Calculated properties

r2SCAN+rVV10 gives SrThN2 (R-3m) a m*_DOS,e of 1.10 m0, an electron effective mass in the lightest direction of 0.43 m0, an electron effective mass in the heaviest direction of 0.46 m0, an interband spacing to the next-higher band at the electron band edge of 3.14 eV, a hole density-of-states effective mass of 2.61 m0 and a smallest principal effective mass of holes of 0.80 m0.
r2SCAN meta-GGA predicts that ilmenite-type MgGeO3 (R-3) has a m*_DOS,e of 0.36 m0, an electron effective mass in the lightest direction of 0.35 m0, an electron effective mass in the heaviest direction of 0.40 m0, an interband spacing to the next-higher band at the electron band edge of 3.01 eV, a hole density-of-states effective mass of 10.88 m0 and a smallest principal effective mass of holes of 2.95 m0.
r2SCAN meta-GGA gives PdZr2S4 (Cm) a m*_DOS,e of 1.13 m0, an electron effective mass in the lightest direction of 0.78 m0, an electron effective mass in the heaviest direction of 0.93 m0, an interband spacing to the next-higher band at the electron band edge of 0.61 eV, a hole density-of-states effective mass of 1.22 m0 and a smallest principal effective mass of holes of 0.51 m0.
r2SCAN meta-GGA gives KCrSnS4 (P2/m) a m*_DOS,e of 0.87 m0, an electron effective mass in the lightest direction of 0.40 m0, an electron effective mass in the heaviest direction of 3.41 m0, an interband spacing to the next-higher band at the electron band edge of 1.21 eV, a hole density-of-states effective mass of 3.43 m0 and a smallest principal effective mass of holes of 0.46 m0.
r2SCAN+rVV10 gives K2SrCdSb2 (Pmc2_1) a m*_DOS,e of 0.15 m0, an electron effective mass in the lightest direction of 0.11 m0, an electron effective mass in the heaviest direction of 0.23 m0, an interband spacing to the next-higher band at the electron band edge of 0.96 eV, a hole density-of-states effective mass of 1.05 m0 and a smallest principal effective mass of holes of 0.40 m0.
r2SCAN meta-GGA gives PbSb2O6-type CaSb2O6 (P-31m) a m*_DOS,e of 0.421 m0, an electron effective mass in the lightest direction of 0.377 m0, an electron effective mass in the heaviest direction of 0.558 m0, an interband spacing to the next-higher band at the electron band edge of 3.13 eV, a hole density-of-states effective mass of 7.533 m0 and a smallest principal effective mass of holes of 2.583 m0.
r2SCAN+rVV10 gives YAl3C3 (P6_3/mmc) a m*_DOS,e of 0.85 m0, an electron effective mass in the lightest direction of 0.26 m0, an electron effective mass in the heaviest direction of 0.60 m0, an interband spacing to the next-higher band at the electron band edge of 0.36 eV, a hole density-of-states effective mass of 0.53 m0 and a smallest principal effective mass of holes of 0.16 m0.
r2SCAN meta-GGA predicts that Zn2SnGeO6 (R3) has a m*_DOS,e of 0.24 m0, an electron effective mass in the lightest direction of 0.24 m0, an electron effective mass in the heaviest direction of 0.25 m0, an interband spacing to the next-higher band at the electron band edge of 3.97 eV, a hole density-of-states effective mass of 10.88 m0 and a smallest principal effective mass of holes of 2.23 m0.
r2SCAN+rVV10 predicts that LiCd2InTe4 (I-42m) has a m*_DOS,e of 0.16 m0, an electron effective mass in the lightest direction of 0.16 m0, an electron effective mass in the heaviest direction of 0.18 m0, an interband spacing to the next-higher band at the electron band edge of 1.16 eV, a hole density-of-states effective mass of 1.74 m0 and a smallest principal effective mass of holes of 0.65 m0.
r2SCAN+D4 gives GaBr3 (P63/mmc) a m*_DOS,e of 2.99 m0, a smallest vertical gap to the next band up among states near the conduction band edge of 0.00 eV, an electron effective mass in the lightest direction of 0.43 m0, an electron effective mass in the heaviest direction of 5.86 m0, an interband spacing to the next-higher band at the electron band edge of 0.06 eV and a hole density-of-states effective mass of 4.96 m0.
r2SCAN meta-GGA predicts that scheelite-type SrMoO4 has a m*_DOS,e of 2.97 m0, an electron effective mass in the lightest direction of 2.21 m0, an electron effective mass in the heaviest direction of 6.41 m0, an interband spacing to the next-higher band at the electron band edge of 0.31 eV, a hole density-of-states effective mass of 6.56 m0 and a smallest principal effective mass of holes of 2.62 m0.
r2SCAN meta-GGA predicts that scheelite-type TlReO4 has a m*_DOS,e of 4.68 m0, an electron effective mass in the lightest direction of 1.00 m0, an electron effective mass in the heaviest direction of 12.03 m0, an interband spacing to the next-higher band at the electron band edge of 0.53 eV, a hole density-of-states effective mass of 4.79 m0 and a smallest principal effective mass of holes of 1.35 m0.
r2SCAN meta-GGA gives Sr2CuZn2P3 (P6_3/mmc) a m*_DOS,e of 1.208 m0, an electron effective mass in the lightest direction of 0.40 m0, an electron effective mass in the heaviest direction of 0.70 m0, an interband spacing to the next-higher band at the electron band edge of 0.13 eV, a hole density-of-states effective mass of 0.857 m0 and a smallest principal effective mass of holes of 0.262 m0.
r2SCAN+rVV10 predicts that Rb2AgSbCl6 (I4/m) has a m*_DOS,e of 1.24 m0, an electron effective mass in the lightest direction of 0.45 m0, an electron effective mass in the heaviest direction of 0.52 m0, an interband spacing to the next-higher band at the electron band edge of 1.69 eV, a hole density-of-states effective mass of 1.07 m0 and a smallest principal effective mass of holes of 0.43 m0.
r2SCAN+rVV10 predicts that ThNCl (P4/nmm) has a m*_DOS,e of 0.68 m0, an electron effective mass in the lightest direction of 0.60 m0, an electron effective mass in the heaviest direction of 0.94 m0, an interband spacing to the next-higher band at the electron band edge of 1.21 eV, a hole density-of-states effective mass of 5.93 m0 and a smallest principal effective mass of holes of 0.80 m0.
r2SCAN meta-GGA predicts that AgHg2AsO4 (Pbam) has a m*_DOS,e of 0.30 m0, an electron effective mass in the lightest direction of 0.17 m0, an electron effective mass in the heaviest direction of 0.48 m0, an interband spacing to the next-higher band at the electron band edge of 1.96 eV, a hole density-of-states effective mass of 0.92 m0 and a smallest principal effective mass of holes of 0.48 m0.